a CaWO4 (001) (I4_1/a)/BaGeF6 (10-10) (R-3m) heterostructure was studied in r2SCAN+rVV10 with HSE06 band edges, where its valence band discontinuity ΔEv (positive if higher in CaWO4) equals 2.48 eV and its conduction band discontinuity ΔEc (positive if higher in CaWO4) equals -0.498 eV.
I41/amd BaCu2O2(001) on Amm2 BaTiO3(100) was studied in r2SCAN+rVV10, where its ideal work of separation (W_sep) equals 2.59 J/m2, its smallest cross-interface atomic separation equals 1.87 Å and its interfacial dipole energy equals -2.25 eV.
tetragonal Ga2Ta5Si (I4/mcm, no. 140) was studied in r²SCAN, where its enthalpy of formation equals -0.4 eV per atom.
a SiGe (110) (F-43m)/BN (0001) (P6_3/mmc) heterostructure was studied in r2SCAN+rVV10 with HSE06 band edges, where its valence band discontinuity ΔEv (positive if higher in SiGe) equals 1.93 eV and its conduction band discontinuity ΔEc (positive if higher in SiGe) equals -2.58 eV.
Cmcm ZrSi2(010) on I-42d ZnGeAs2(100) was studied in r2SCAN+rVV10 (remark: this method failed a lab check: work of separation), where its ideal work of separation (W_sep) equals 2.15 J/m2.
Within r2SCAN+rVV10, P-3m1 CaMg2Bi2(0001) on Fd-3m Ge(111) is found to have an ideal work of separation (W_sep) of 1.18 J/m2, a smallest cross-interface atomic separation of 2.66 Å and an interfacial dipole energy of -1.45 eV.
Ac (111) (Fm-3m) grown on Y2C (0001) (R-3m) was studied in r2SCAN+rVV10, where its ideal work of separation (W_sep) equals 1.56 J/m2, its smallest cross-interface atomic separation equals 3.76 Å and its contact potential difference Φ(Ac) − Φ(Y2C) equals -0.906 eV.
Within r2SCAN+rVV10, bilayer TiNbTe4 is found to have a layer-breathing force constant per unit area (Kz) of 55.9 GPa/nm, a shear stiffness per unit area of 24.4 GPa/nm and a vdW gap between facing atomic planes of 3.24 Å.